Task: estimate the DD-r2SCANH result for C₆H₁₀Cl₄N₄Sn in P1̄.
Answer: calculated band gap 3.90 eV

Task: estimate the HSE06 result for Ba₂CuAgSb₂ in P6̄m2 (+1% uniaxial strain along [11-20]).
Answer: calculated band gap 0.44 eV

Q: What does PBEsol give for D019 Co3Mo in P63/mmc?
A: The calculated band gap is 0.00 eV.

Task: estimate the MN15-L result for TiFe3Al2 in P4/mmm (-3.6% biaxial strain in the (001) plane) (remark: doubtful).
Answer: calculated band gap 0.00 eV

Task: estimate the r2SCAN0 result for Ba2Cu2ZnO2S2 in I4/mmm.
Answer: calculated band gap 3.00 eV

Q: What does mTASK give for CuScSeTe in R3m?
A: The calculated band gap is 0.43 eV.

Q: What does PBEsol give for TaW₃Mo₄Ru₄Pt₄ in Immm (-4.5% biaxial strain in the (001) plane)?
A: The calculated band gap is 0.00 eV.

Task: estimate the HSEsol result for Ti₈W in I4/mmm.
Answer: calculated band gap 0.00 eV

Q: What does HSE06 give for Mg₂ZrPbO₆ in R3 (on the lattice of Mg2ZrSnO6)?
A: The calculated band gap is 4.12 eV.

Task: estimate the rMGGAC result for Cr₃NbHf₂N₆ in P3m1 (at 5 GPa).
Answer: calculated band gap 0.00 eV

Task: estimate the HSE06 result for BaScAuSe₃ in P2₁/m.
Answer: calculated band gap 0.92 eV

Q: What does LDA give for MnPt₅ in Cmmm?
A: The calculated band gap is 0.00 eV.